Relaxed structures from a DFT study of the aqueous cleavage of the B-N bond of B(NH2)(OH)-NHB(NH2)2 (a cluster model of boron nitride) by water (helped by H3PO4); 3 further explicit waters

They can include metastable forms and fragments. Learned potentials proposed many of the starting structures.

The reactants' complex (2 B, 19 H, 4 N, 9 O and 1 P atoms, singlet), relaxed in B3LYP-D4 in a continuum of water:
35
pbc="F F F"
N 1.82 1.281 -0.585
B 0.89 1.211 -1.802
N 1.467 0.802 -3.011
N -0.488 1.5 -1.626
B -1.262 1.918 -0.476
N -0.767 2.742 0.554
O -2.577 1.442 -0.448
O -1.26 0.142 2.978
O 0.701 -0.497 1.246
P 0.88 -1.885 0.665
O 0.089 -1.976 -0.725
O 0.193 -2.962 1.623
O 2.285 -2.338 0.399
O 3.942 -0.611 -0.88
O -2.506 -1.309 -0.544
O -2.317 -2.242 2.088
H 2.719 0.781 -0.754
H 1.381 0.784 0.228
H 0.935 0.718 -3.872
H 2.444 0.545 -3.104
H -1.067 1.235 -2.422
H -1.304 2.948 1.39
H 0.118 3.235 0.513
H -3.111 1.793 0.28
H -0.888 0.12 3.872
H -0.497 -0.058 2.373
H 2.042 2.242 -0.302
H -2.623 -0.329 -0.552
H -0.769 -2.748 1.84
H 3.381 -1.274 -0.397
H 4.727 -0.493 -0.325
H -0.869 -1.698 -0.682
H -3.086 -1.656 -1.239
H -2.083 -1.389 2.528
H -2.539 -1.973 1.169

The products' complex (2 B, 19 H, 4 N, 9 O and 1 P atoms, singlet), relaxed in B3LYP-D4 in a continuum of water:
35
pbc="F F F"
N -2.21 -2.138 -1.023
B -1.514 -1.115 -1.674
N -0.061 -1.382 -2.074
N -2.031 0.174 -1.96
B -0.35 2.598 0.498
N -1.318 3.899 0.475
O 0.405 2.665 -0.72
O 0.519 2.705 1.681
O 0.311 -0.651 1.205
P 1.794 -0.344 0.7
O 2.6 -1.599 0.888
O 1.73 0.222 -0.703
O 2.357 0.771 1.696
O -1.202 1.41 0.632
O 2.408 -2.973 3.245
O 1.274 -3.527 -0.652
H -1.793 -3.034 -0.792
H -3.175 -2.042 -0.723
H 0.06 -1.367 -3.094
H 0.308 -2.287 -1.718
H -1.55 0.807 -2.593
H -3.03 0.356 -1.904
H -1.948 3.884 -0.334
H 0.925 1.838 -0.826
H 1.746 1.57 1.728
H 0.03 2.556 2.503
H -0.327 0.115 1.022
H -1.903 3.953 1.315
H -0.777 4.769 0.424
H -1.555 1.124 -0.236
H 0.591 -0.658 -1.673
H 1.49 -2.865 3.535
H 2.46 -2.462 2.4
H 1.917 -4.056 -1.148
H 1.818 -2.915 -0.1

An intermediate (2 B, 19 H, 4 N, 9 O and 1 P atoms, singlet), relaxed in B3LYP-D4 in a continuum of water:
35
pbc="F F F"
N 2.48 1.257 0.479
B 1.462 0.483 1.338
N 1.986 -0.519 2.196
N 0.114 0.787 1.145
B -0.54 1.856 0.283
N -0.573 1.398 -1.267
O 0.186 3.121 0.248
O 0.591 -2.001 -1.897
O -1.95 -1.122 -1.33
P -2.614 -1.532 -0.039
O -3.87 -2.498 -0.339
O -3.339 -0.268 0.614
O -1.78 -2.264 0.97
O -1.94 1.967 0.731
O 2.099 0.215 -2.082
O 0.851 -2.899 0.701
H 2.164 2.232 0.363
H 2.503 0.846 -0.489
H 2.981 -0.596 2.385
H 1.415 -0.911 2.94
H -0.539 0.204 1.663
H -1.095 0.506 -1.361
H 0.363 1.241 -1.663
H 0.244 3.499 1.137
H -0.338 -1.69 -1.765
H 0.813 -2.387 -1.016
H 3.434 1.258 0.854
H -1.038 2.098 -1.853
H -2.799 0.585 0.641
H -2.406 2.685 0.277
H 2.78 0.108 -2.761
H -4.467 -2.164 -1.029
H 1.589 -0.643 -2.057
H -0.106 -2.671 0.83
H 1.337 -2.181 1.153

An intermediate (2 B, 19 H, 4 N, 9 O and 1 P atoms, singlet), relaxed in B3LYP-D4 in a continuum of water:
35
pbc="F F F"
N -1.142 1.344 -2.573
B 0.125 1.033 -2.044
N 1.353 1.389 -2.639
N 0.173 0.278 -0.725
B 0.255 1.176 0.633
N 1.679 1.894 0.593
O -0.737 2.193 0.646
O 1.667 -1.996 1.329
O -4.351 -1.358 1.108
P -2.981 -0.568 0.828
O -3.229 0.901 0.629
O -2.291 -1.291 -0.3
O -2.177 -0.803 2.192
O 0.192 0.29 1.779
O 3.46 -0.312 0.075
O -0.409 -3.186 0.086
H -1.267 1.864 -3.435
H -2.008 1.112 -2.099
H 1.41 1.889 -3.52
H 2.253 1.08 -2.285
H 0.954 -0.387 -0.727
H 1.839 2.388 1.478
H 2.45 1.207 0.467
H -1.648 1.824 0.656
H 1.937 -2.564 2.066
H 0.94 -2.484 0.855
H -4.953 -0.904 1.721
H 1.753 2.588 -0.158
H -0.678 -0.307 -0.632
H 0.782 -0.496 1.706
H -1.262 -0.382 2.133
H 4.334 -0.388 0.485
H 2.905 -0.995 0.519
H -0.207 -3.52 -0.8
H -1.123 -2.507 -0.05

An intermediate (2 B, 19 H, 4 N, 9 O and 1 P atoms, singlet), relaxed in B3LYP-D4 in a continuum of water:
35
pbc="F F F"
N 3.047 0.348 0.401
B 2.09 1.223 0.935
N 2.247 2.618 1.076
N 0.746 0.637 1.372
B -0.45 0.597 0.289
N -0.762 2.09 -0.149
O -1.628 0.05 0.893
O -4.077 0.941 -0.049
O -1.252 -2.228 -0.602
P -0.54 -1.368 -1.628
O -1.342 -0.934 -2.819
O 0.062 -0.1 -0.872
O 0.771 -2.094 -2.171
O 0.251 -3.09 1.469
O 2.388 -2.609 -0.121
O -2.582 1.508 -2.352
H -2.163 0.641 -2.57
H 2.88 -0.644 0.241
H 1.582 3.209 1.564
H 3.101 3.099 0.812
H 0.399 1.124 2.207
H -1.211 2.638 0.593
H 0.07 2.607 -0.453
H -3.241 0.599 0.35
H -4.677 0.18 -0.067
H -1.702 -0.894 0.639
H 0.099 -2.488 2.213
H -1.416 2.047 -0.959
H 3.95 0.674 0.072
H 1.707 -2.831 0.566
H -0.358 -2.775 0.748
H 1.42 -2.339 -1.445
H 2.968 -3.383 -0.182
H 0.87 -0.34 1.664
H -3.249 1.288 -1.665

An intermediate (2 B, 19 H, 4 N, 9 O and 1 P atoms, singlet), relaxed in B3LYP-D4 in a continuum of water:
35
pbc="F F F"
N 2.202 -0.909 1.114
B 1.395 -1.88 0.231
N 2.146 -2.856 -0.453
N 0.002 -1.707 0.172
B -0.868 -0.602 0.727
N -2.336 -1.218 0.981
O -0.382 -0.015 1.973
O -3.205 -2.047 -1.637
O -1.577 -0.177 -2.593
P -0.79 0.767 -1.72
O -1.41 2.228 -1.944
O -1.089 0.541 -0.186
O 0.698 0.793 -1.987
O 2.575 1.462 -0.308
O 0.891 2.447 1.664
O -0.626 3.932 -0.055
H -0.04 4.637 -0.37
H 3.033 -1.336 1.535
H 3.151 -2.958 -0.357
H 1.722 -3.532 -1.08
H -0.467 -2.335 -0.479
H -2.75 -1.579 0.097
H -2.32 -1.988 1.657
H 1.588 2.184 1.022
H -4.112 -1.792 -1.86
H -2.628 -1.332 -2.028
H -0.413 -0.624 2.724
H -2.971 -0.502 1.348
H 2.515 -0.076 0.558
H 3.344 1.819 -0.775
H 1.874 1.262 -1.002
H -0.082 3.413 0.597
H 0.415 1.605 1.848
H 1.604 -0.526 1.859
H -1.089 2.9 -1.271

An intermediate (2 B, 19 H, 4 N, 9 O and 1 P atoms, singlet), relaxed in B3LYP-D4 in a continuum of water:
35
pbc="F F F"
N 1.917 1.136 1.317
B 1.015 1.654 0.18
N 1.629 2.433 -0.824
N -0.323 1.23 0.216
B -1.277 1.146 -0.938
N -2.741 0.842 -0.378
O -1.24 2.305 -1.772
O 1.431 0.064 -2.778
O 1.352 -1.543 1.336
P 1.088 -2.247 0.005
O -0.381 -2.119 -0.441
O 1.342 -3.842 0.252
O 2.073 -1.886 -1.086
O -0.991 -0.108 -1.815
O -2.405 -1.499 1.259
O -0.47 -0.808 3.162
H 1.612 1.49 2.233
H 2.907 1.378 1.211
H 2.575 2.793 -0.732
H 1.066 2.916 -1.517
H -0.552 0.613 0.992
H -3.416 0.682 -1.132
H -3.084 1.637 0.172
H -1.752 2.192 -2.585
H 1.723 -0.681 -2.176
H 1.719 0.869 -2.305
H 1.82 0.079 1.357
H -2.747 0.003 0.245
H 0.786 -4.209 0.959
H -0.116 0.024 -2.312
H -0.78 -0.961 -1.234
H -1.693 -1.82 0.65
H -1.889 -1.218 2.047
H -0.41 -1.409 3.919
H 0.21 -1.135 2.512
